Simulation summary

According to r2SCAN+rVV10, the point defect v_Cl^0 (site 6 of 8) in W6PCl17 in Imm2 (24-atom simulation cell) has a net spin magnetisation per cell of 1 Bohr magnetons and a maximum local spin moment of 0.666 Bohr magnetons.
According to DFT (r2SCAN), Cu substituting for Ni in NiWO4 in P2/c (1 in 4) has a net spin magnetisation per cell of 7 Bohr magnetons and a maximum local spin moment of 1.674 Bohr magnetons.
At the DFT-PBEsol level, the point defect v_Mg^0 (4-fold site) in inverse spinel Mg2TiO4 in Imma (28-atom simulation cell) shows a net spin magnetisation per cell of 2 Bohr magnetons and a maximum local spin moment of 0.422 Bohr magnetons.
At the DFT (r2SCAN) level, the point defect As_Te (6-fold site) in AgTeO3 in P2_1/m (on 1 of 8 sublattice sites) shows a net spin magnetisation per cell of 1 Bohr magnetons and a maximum local spin moment of 0.182 Bohr magnetons.
According to vdW-DF2, the point defect Cd_Y in Y2C3N6 in C2/m (on 1 of 8 sublattice sites) has a net spin magnetisation per cell of 1 Bohr magnetons and a maximum local spin moment of 0.149 Bohr magnetons.
According to PBEsol+SOC, a vanadium-on-hafnium substitution (site 1 of 2) in Pb3Hf2TiO9 (lead hafnium titanium oxide) in P3m1 (on 1 of 4 sublattice sites) has a net spin magnetisation per cell of 0.999 Bohr magnetons, a maximum local spin moment of 0.898 Bohr magnetons and a largest single-atom μ_orb (magnitude) of 0.012 Bohr magnetons.
According to r2SCAN+rVV10, the point defect Cr_Ag in AgNCO in R-3 (on 1 of 6 sublattice sites) has a net spin magnetisation per cell of 5 Bohr magnetons and a maximum local spin moment of 3.582 Bohr magnetons.
At the DFT (r2SCAN) level, the point defect Ag_Sn in TlSnGaF6 (thallium tin gallium fluoride) in P3 (on 1 of 6 sublattice sites) shows a net spin magnetisation per cell of 1 Bohr magnetons and a maximum local spin moment of 0.229 Bohr magnetons.
According to DFT (r2SCAN), the point defect Cu_Sn in LiNbO3-type ZnSnO3 (on 1 of 8 sublattice sites) has a net spin magnetisation per cell of 1 Bohr magnetons and a maximum local spin moment of 0.857 Bohr magnetons.
According to r2SCAN+rVV10, FeGe5N6O3 in P1 (close pair) has a net spin magnetisation per cell of 8 Bohr magnetons and a maximum local spin moment of 3.459 Bohr magnetons.
At the hybrid DFT (HSE06) level, the point defect Bi_In in antiperovskite Co3InN (on 1 of 7 sublattice sites) (remark: doubtful: the cells may be in different spin or electronic states, so their differences needn't come from the stated change) shows a net spin magnetisation per cell of 23.15 Bohr magnetons and a maximum local spin moment of 1.345 Bohr magnetons.
According to vdW-DF, the point defect Cu_i^0 in AuAgF6 (gold silver fluoride) in P312 (24-atom simulation cell) (remark: doubtful) has a net spin magnetisation per cell of 0.000 Bohr magnetons and a maximum local spin moment of 0.001 Bohr magnetons.
According to DFT-PBEsol, the point defect Ni_Ge^0 in NiIn2GeO6 in R3 (40-atom simulation cell) has a net spin magnetisation per cell of 8 Bohr magnetons and a maximum local spin moment of 1.563 Bohr magnetons.
At the r2SCAN+D3(BJ) level, the point defect F_i^0 in alpha-cristobalite BeF2 in P4_12_12 (48-atom simulation cell) shows a net spin magnetisation per cell of 1 Bohr magnetons and a maximum local spin moment of 0.370 Bohr magnetons.
At the DFT (LDA) level, the point defect Va_S^0 (site 2 of 8) in VW2TaS8 (vanadium tungsten tantalum sulfide) in P3m1 (36-atom simulation cell) (remark: doubtful) shows a net spin magnetisation per cell of 0.007 Bohr magnetons.
At the rMS-RPBEl level, the point defect Re_Zn (site 2 of 2) in 4H-ZnS (on 1 of 16 sublattice sites) shows a net spin magnetisation per cell of 1.001 Bohr magnetons and a maximum local spin moment of 0.596 Bohr magnetons.